{"compound": "TS1 structure for attack of HBr on Cd(OH)(H2O)2-TeH (a molecular model of CdTe) leading to Cd–Te cleavage in water", "system": "3 further explicit waters, etchant at 1 mol/L, its parts already together, a path on which the metal first binds the new group; at this point: Cd-Br forms", "method": "B3LYP-D4/C-PCM", "Cd-Te distance (bond to the leaving group) [Å]": 2.716, "magnitude of the imaginary frequency [cm-1]": 34, "Cd-Br distance (forming bond) [Å]": 3.718, "angle between the forming bond and the bond to the leaving group [degrees]": 95}